With HSE06-D3//r2SCAN+rVV10, we obtain for trisilylamine adsorbed on Ge(100)-(2×1), with one OH and one H on each dimer, and every OH on the same side of the row (coverage 0.78 per nm², reacted: split into Si3NOH9 (with OH from the surface, unbound) and H (on Ge), 1 Si-H bond opened) (remark: not checked against measurements; other products may be lower) a ΔE_ads, reactive, from the gas phase (exothermic < 0) of -1.72 eV.
With r2SCAN meta-GGA, we obtain for an O atom (bonded to 2 In and 2 Zn; 3.32 Å from the defect) at an O vacancy holding one H (charge +1; as H on metal; the missing O was bonded to 3 In and 1 Zn; nearest metals Zn at 1.9 Å, In at 2.1 Å, In at 2.2 Å, In at 2.8 Å and Zn at 3.0 Å) in a-In–Ga–Zn–O with cation ratio In:Ga:Zn = 5:1:3 (remark: such values missed their lab check; a learned potential made the glass) a ¹⁷O quadrupole coupling C_Q (eQV_zz/h) of 2.55 MHz and an asymmetry parameter η of the electric field gradient tensor of 0.30.
With HSE06 hybrid DFT, we obtain for the Ta interstitial in zircon (ZrSiO4) (remark: a lower state may be missing; spin-orbit coupling matters here, and is left out; less sure for a partly filled d or f shell; an unsure finite-size correction; a charge may not be stable; the host's gap may be too narrow; this method missed its lab check) a (+4/+5) CTL above the VBM of 2.81 eV and a (+4/+5) CTL below the CBM of 3.65 eV.
With r2SCAN meta-GGA, we obtain for an O atom (bonded to 2 Ga and 1 Zn at 1.87 to 2.02 Å) in a-In–Ga–Zn–O with cation ratio In:Ga:Zn = 1:1:4 (quenched sample no. 6, free of defects) (remark: such values missed their lab check; a learned potential made the glass) a ¹⁷O quadrupole coupling C_Q (eQV_zz/h) of 4.49 MHz and an asymmetry parameter η of the electric field gradient tensor of 0.69.
With r2SCAN on r2SCAN+rVV10 geometries, we obtain for a C atom (in CHO; bonded to H and O, and to N of the surface) of reacted CO (turned into CH2NO (with NH2 from the slab, on Si)) on NH2-functionalized α-cristobalite SiO2(101) (4.9 groups/nm²) (0.61 nm⁻² coverage) (remark: one of several forms of this termination; the surface is metastable, as it has a lower form; other products may be lower) a ground-state Bader charge of C of 1.36 e.
Calculations on the etch step (*N)SiF3 + HCl(g) + H2O(g) → *NH + H2O(g) + SiClF3(g) (HCl breaking the last Si-N back bond, with H2O as the proton's relay; once the site has reacted with 2 HF; the site also has a dative bond) on β-Si3N4(0001) with 6.0 NH2 and 6.0 NH per nm² (1.50 nm² cell) with ωB97M-V//r2SCAN+rVV10 (remark: not checked against measurements; a proton is already shared or passed in the adsorbed state; the reference surface relaxed to a lower form) yield a total co-adsorption energy of the two molecules in the initial state, negative for binding of -1.49 eV.
With ωB97M-V/SMD//B3LYP-D4, we obtain for NH4⁺-assisted Ge–Si cleavage by aqueous HF2⁻ in the Ge(OH)3-SiH3 model of SiGe (associative route in 1 M pre-associated etchant with 3 extra explicit solvent waters) (remark: this method missed its lab check; the change with temperature is unreliable; ωB97M-V's barriers for Ge and SiGe are far above those from measured etch rates) a ΔG‡(80 °C, largest rise from reactants or any earlier minimum) of 173.5 kJ mol⁻¹ and a log10 k (Eyring, per bond, k in s⁻¹, 80 °C, 1 M preassociated etchant) of -12.8.
Calculations on a surface F atom (bonded to Hf, and to Hf of the adsorbate; level with the adsorbate-free surface's top heavy atom; one of 2 alike) beside intact adsorbed HfI4 on HfO2(-111) (monoclinic, fluorinated, F coverage 18.3 nm⁻²) (0.76 nm⁻² coverage) with PBEsol ΔSCF on r2SCAN+rVV10 geometries (remark: its lab check passed, but had no case like this; the surface is metastable, as it has a lower form; at best metastable, as a reacted form is lower; a bond of the surface opens) yield a F 1s core-level binding energy (CLBE, from the surface's pre-adsorption vacuum level, aligned to one measured peak) of 691.92 eV.
With r2SCAN+rVV10, we obtain for the reaction Ti(NMe2)4 → Ti(NMe2)3* + NMe2* (dissociative adsorption) on unpassivated Cu(110) surface (in-plane supercell area 1.08 nm²) a zero-point correction to E_ads before reaction of 0.00 eV and a ΔZPE of reaction (separated reactants → product) of -0.01 eV.
Calculations on the elementary step BH3* + * → BH2* + H* on Rh(100) with RPBE//rev-vdW-DF2 yield an activation energy from the adsorbed reactant of 0.06 eV and a transition-state level on the energy profile, with the gas-phase reactant as zero of -2.16 eV.
With harmonic transition-state theory on optB88-vdW//rev-vdW-DF2, we obtain for dissociation of adsorbed Co(cyclo[CCHCHCHCH]) into Co* and cyclo[CCHCHCHCH]* on Co(0001) (remark: the same calculation in rev-vdW-DF2 missed its lab check on barriers; an adsorbate's ring lies on the surface, and has nearly left its metal; the saddle has no imaginary mode on a rigid slab) a log10 k_fwd (s⁻¹) at 200 °C of 4.9, a log10 k_fwd (s⁻¹) at 300 °C of 6.3 and a log10 k_fwd (s⁻¹) at 400 °C of 7.2.
With r2SCAN meta-GGA, we obtain for an O atom (bonded to 1 Ga and 2 Zn; 2.66 Å from the defect) at an O vacancy (charge +2; the missing O was bonded to 2 Ga and 1 Zn; nearest metals Zn at 1.8 Å, Ga at 2.1 Å, Ga at 2.6 Å, Zn at 3.0 Å and Ga at 3.3 Å) in amorphous Ga-Zn oxide (Ga:Zn = 2:1) (remark: such values missed their lab check; a learned potential made the glass) a ¹⁷O quadrupole coupling C_Q (eQV_zz/h) of 4.98 MHz and an asymmetry parameter η of the electric field gradient tensor of 0.42.